DFT results

[VASP (mBJ)] 20 µm of 3C-AlGaN2, doped to 2.5e16 cm⁻³: BV = 1840 V, critical field Ec = 4.36 MV/cm, log10 of the tunneling current density at breakdown = -8.52 A/cm², electron drift velocity vn at electrical breakdown = 0.743 10⁷ cm/s